With r2SCAN meta-GGA, we obtain for C4H12Cl2CoN20 (#104) (under 4 GPa pressure) a wavenumber of the lowest-lying optical phonon at the Brillouin zone centre (negative if imaginary) of 64.16 cm-1. With rev-vdW-DF2, we obtain for Ge3SSe3Te2 (#156) (-2.4% isotropic strain within the (0001) plane) (remark: doubtful) a strain energy per atom of 9.480 meV per atom. With DFT (PBEsol), we obtain for RbPbRhF6 (#216) (under 6 GPa pressure) an electron effective mass of 0.88 m₀. With DFT (PBEsol), we obtain for MgCd3S3Se (Pmmm) (+1.5% biaxial strain in the (100) plane) a mean density of states in a window of roughly ±0.2 eV centred on E_F of 0.067 states/eV per atom, a strain energy per atom of 3.455 meV per atom and an average of the two in-plane principal stresses (tension taken as positive) of 1.988 GPa. With optPBE-vdW, we obtain for VSnPt2S8 (#156) a magnetization M of 0.09 μB per atom. With r2SCAN meta-GGA, we obtain for Ru5RhAl6 (#65) a length of lattice vector a of 4.213 Å, a b-axis length of 12.64 Å, a cell length c of 5.969 Å, a ρ of 8.045 g/cm^3 and an average nearest-neighbor distance ⟨d_NN⟩ of 2.576 Å. With r2SCAN meta-GGA, we obtain for RbCuMgS2 (Cmme) an electron effective mass of 0.42 m₀. With vdW-DF, we obtain for Ca5B3O9F (#8) (strained +6.75% in shear between [100] and [010]) (remark: doubtful) a hole conductivity effective mass (directional harmonic mean) of 6.121 m₀.